InGaZnO₄ (#10), Zn-on-In antisite, ordered-cation cell, In site, coordination number 6 (O), d_avg = 2.19 Å, M = 1 μB (q = 0), M = 0 μB (q = -1), metastable at q = -1 by DD-r2SCAN (remark: such values missed their lab check) => FWHM at 0 K of the luminescence from electron capture by a centre of charge 0 0.50 eV
adsorbate-free Cu(111) against model SiOCH (methylated a-SiO₂, 2.8 Si-bound CH₃ and 1.4 OH per square nanometre), initial uptake of SiH2I2 after the inhibitor butanethiol (100 Pa; a full layer wherever it stays), p_precursor = 10 Pa by transition-state theory on optB88-vdW//r2SCAN+rVV10 (no better than guessing on published processes) (remark: r2SCAN+rVV10 missed its lab check on sticking probabilities; first steps on ideal surfaces, not a film's selectivity; one patch of a glass that a learned potential made; the limits are for a further step that takes 1 s or no time; the slab may have a lower form; this approach missed its lab check on selectivity) => minimum log10 ratio of the uptake rate on Cu(111) to that on SiOCH at 250 °C -17.4, upper bound for the uptake rate on Cu(111) relative to that on SiOCH, as log10, at 250 °C -14.6
cyclo[CCCH₂CHCHCCHCH]* + O* → cyclo[CCCHCHCCHCHCH]* + OH* on Rh(111) by rev-vdW-DF2 (remark: this method missed its lab check) => activation energy relative to the separately adsorbed reactants 1.25 eV
monoclinic HfO₂ (#14), complex of substitutional Si on the Hf site and an interstitial H atom, charge +1, C1 symmetry, local vibrational mode: the highest of 6, mainly a stretch of O-H by r²SCAN (remark: rough, as the stretch pulls hard on its neighbours) => Δω_harm (H→D at the defect) -888.2 1/cm, harmonic H/D frequency ratio with the defect's H replaced by D 1.372, harmonic wavenumber shift Δν for ¹⁸O-for-¹⁶O substitution at one oxygen atom 0.99 Å from the defect's hydrogen -11.0 1/cm